With r²SCAN+rVV10, we obtain for the reaction In(CH3)3(g) → In(CH3)2* + CH3* (dissociative adsorption; In(CH3)2 goes to the P atom and CH3 to the In atom) at two bonded surface atoms (bare In and bare P) on clean InP(110) slab (1.47 nm² supercell) (remark: other bonds change too) a In-P distance at the transition state (a bond that the reaction forms) of 2.63 Å, a C-In distance at the transition state (a bond that the reaction forms) of 2.59 Å and a In-C distance at the transition state (a bond that the reaction breaks) of 2.36 Å.